Simulation summary

surface reaction CHOH_ads → CH_ads + OH_ads on TaSi2(10-12), Si termination
functional: harmonic transition-state theory on optB88-vdW//rev-vdW-DF2
remark: the same calculation in rev-vdW-DF2 missed its lab check on barriers; the surface itself rearranges
base-10 logarithm of the forward reaction rate constant in s⁻¹ at 200 °C: 8.8
base-10 logarithm of the forward reaction rate constant in s⁻¹ at 300 °C: 9.6
base-10 logarithm of the forward reaction rate constant in s⁻¹ at 400 °C: 10.2

a-Al2O3 between two TiN(001) contacts (5.2 extra O/nm²), N vacancy (4.3 Å into the electrode from the electrode's outer plane; nearest its centre are Ti at 2.2 Å, Ti at 2.2 Å and Ti at 2.2 Å) in a stack
functional: PBEsol on r2SCAN geometries
remark: atoms' shifts narrowly missed their lab check; one small model of the interface; the stack has a lower, rebuilt form
mean defect-induced chemical shift of the titanium 2p binding energy (initial state, 4 atoms, lower-valued of 2 environments at 2.2 Å from the defect centre): -0.33 eV
defect-induced ΔE_B(Ti 2p) (initial state, averaged over 2 atoms 2.2 Å from the defect center, higher of 2 distinct values there): -0.18 eV
mean defect-induced chemical shift of the nitrogen 1s binding energy (initial state, 10 atoms, lower-valued of 2 environments at 3.0 Å from the defect centre): 0.06 eV
defect-induced N 1s BE shift without final-state effects (one atom 3.0 Å from the defect center, higher signed value of the 2 site types there): 0.10 eV

4H-SiC (P63mc, No. 186), C_i–Mg_Si, 4H host, complex of charge 0 spanning the Si site (4 C atoms 1.88–1.89 Å away) and the C site (4 Si atoms 1.88–1.90 Å away)
functional: r2SCAN meta-GGA
remark: such values missed their lab check
initial-state shift in C 1s core-electron binding energy (ΔCEBE) from its perfect-crystal value, for a single atom 1.1 Å from the defect center: 1.25 eV
initial-state shift in C 1s core-electron binding energy (ΔCEBE) from its perfect-crystal value, for a single atom 1.4 Å from the defect center: 2.02 eV
initial-state shift in C 1s core-electron binding energy (ΔCEBE) from its perfect-crystal value, for a single atom 2.3 Å from the defect center: -0.97 eV
initial-state ΔE_B(Si 2p), defective minus perfect crystal, for a single atom 2.6 Å from the defect centre (lower signed value of 2 site types there): 0.49 eV
initial-state Si 2p core-level binding energy shift relative to the pristine crystal for an atom 2.6 Å from the defect center (higher value of 2 inequivalent site types at that distance): 0.61 eV
initial-state ΔE_B(C 1s), defective minus perfect crystal, for a single atom 2.6 Å from the defect centre (lower signed value of 2 site types there): -1.11 eV

O in place of one Ir atom 0.8 Å below the Si-terminated IrSi(011) surface, axes b < a < c, O relaxes off the site
functional: RPBE on rescaled rev-vdW-DF2 geometries
remark: the same calculation in rev-vdW-DF2 missed its lab check on pure metals
ΔE for host + H2O(g) → host with O replacing one Ir + H2(g) + Ir(s): 1.20 eV
segregation energy relative to the equivalent site 3.5 Å below the surface (negative if this site is favored): -1.10 eV